DFT results

ordered Cd₀.₅Mg₀.₅S₀.₅Se₀.₅ (R3m, no. 160), -0.75% biaxial strain in the (0001) plane by PET-OMat-S+D3(BJ) (machine-learned potential) -> energy relative to the unstrained structure 0.784 meV per atom, half-trace of the in-plane stress tensor (compression negative) -0.661 GPa
2H-tungsten ditelluride, -1.6% uniaxial strain along [0001] by r2SCAN+rVV10 -> energy relative to the unstrained structure 0.963 meV per atom, uniaxial stress (+ tensile, − compressive) -0.784 GPa
LiNbO3-type magnesium titanate, +1% biaxial strain in the (10-10) plane by optPBE-vdW -> energy relative to the unstrained structure 1.644 meV per atom, half-trace of the in-plane stress tensor (compression negative) 2.751 GPa
strontium magnesium hydride (SrMg₂H₆) (P3̄1m, no. 162), -0.75% biaxial strain in the (11-20) plane by DFT-r2SCAN -> energy relative to the unstrained structure 0.314 meV per atom, half-trace of the in-plane stress tensor (compression negative) -0.520 GPa